Simulation summary

According to rev-vdW-DF2, the reaction CH3C(CH2)CH2* → tmm* + H* on Si-terminated tetragonal WSi2(112) (tmm: trimethylenemethane) (remark: not checked against measurements) has a reaction energy (each species adsorbed separately) of -0.21 eV.

According to optB88-vdW//rev-vdW-DF2, the reaction CNH2* → NH2* + C* on Ni(111) (remark: not checked against measurements) has a reaction energy (each species adsorbed separately) of 0.63 eV.

At the rev-vdW-DF2 level, MoOCl4(a) + Si(a) → MoOCl3(a) + SiCl(a) on tetragonal MoSi2(112) (Si-terminated) (remark: this method puts whole depositions too far uphill; the surface itself rearranges) shows a reaction energy (each species adsorbed separately) of -0.77 eV.

At the optB88-vdW//r2SCAN+rVV10 level, the reaction H2 → H* + H* on clean (10-10) facet of Ru (0.92 nm² cell) (remark: not checked against measurements; its electronic state is in doubt; r2SCAN+rVV10's magnetism here may be an artefact) shows a reaction energy (from the separated reactants to the adsorbed products) of -1.02 eV.

At the ωB97M-V//r2SCAN+rVV10 level, the reaction O-Hf(NEtMe)3* + O → O-Hf(NEtMe)2(NMeCHMe)* + OH (hydrogen abstraction by a radical; following O-H* + Hf(NEtMe)4 → O-Hf(NEtMe)3* + HNEtMe; the grafted Hf is bonded to one O and one OH of the surface) on hydroxylated (101) surface of α-cristobalite SiO2, 4.9 OH nm⁻², all single silanols (1.63 nm² cell) (remark: not checked against measurements) shows a reaction energy (from the separated reactants to the separated products) of -0.49 eV.

At the optB88-vdW//rev-vdW-DF2 level, the reaction CH2CHCHCH2* → CH2CHCHCH* + H* on Rh(111) (remark: not checked against measurements) shows a reaction energy (each species adsorbed separately) of -0.01 eV.

According to rev-vdW-DF2 on r2SCAN+rVV10 geometries, the reaction Zr-O + H2 → Zr-H + H-O of one molecule with one Zr-O bond in glassy ZrO2 (at one 2.07 Å bond picked for a low transition state, with the attacked Zr bonded to 6 O, and the leaving O to 3 Zr at angles of 126° and 129° to the bond) (remark: the same calculation in r2SCAN+rVV10 missed its lab check on reaction energies; a learned potential made the glass; other bonds change too; the search is unsure in glasses with a metal; the attacked bond doesn't fully break) has a reaction energy (from the free gas and the empty glass, negative if favourable) of 0.60 eV.

According to RPBE//rev-vdW-DF2, ZnBr_ads → Zn_ads + Br_ads on the (110) surface of molybdenum (remark: this method puts whole depositions too far uphill) has a reaction energy (each species adsorbed separately) of -0.52 eV.

According to rev-vdW-DF2 on r2SCAN+rVV10 geometries, the reaction Si-N + NH3 → Si-NH2 + H-N of one molecule with one Si-N bond in amorphous SiOCN with 11% H (modelled as Si40O40N18C10H14) (at one 1.73 Å bond picked as typical, with the attacked Si bonded to 2 O, 1 N and 1 C, and the leaving N to 3 Si at angles of 116° and 118° to the bond) (remark: the same calculation in r2SCAN+rVV10 missed its lab check on reaction energies; the glass is a bond-switching model; the attacked bond doesn't fully break) has a reaction energy (from the free gas and the empty glass, negative if favourable) of 1.73 eV.

According to rev-vdW-DF2, CH3I* → CH3* + I* on the Mo/N-terminated β-Mo2N(001) surface (remark: not checked against measurements) has a reaction energy (each species adsorbed separately) of -2.02 eV.

According to optB88-vdW//rev-vdW-DF2, Rh(CH2CHCH2)2 dissociation into Rh(CH2CHCH2) and CH2CHCH2 on the Si-terminated (011) surface of MnP-type RhSi (lattice axes b < a < c) (remark: this method puts whole depositions too far uphill) has a reaction energy (each species adsorbed separately) of -0.49 eV.

According to r2SCAN+rVV10, the reaction O-H* + HfCl4 → O-HfCl3* + HCl at a full inhibitor layer of 3-hexyne (bound by hexyne + H* → C6H11*; 2.7 per nm²) on amorphous TiO2 with 4.1×10¹⁴ OH/cm² (1.46 nm² cell) (remark: not checked against measurements; one patch of a glass that a learned potential made; the separated products may be too high) has a reaction energy (from the separated reactants to the separated products) of -0.38 eV.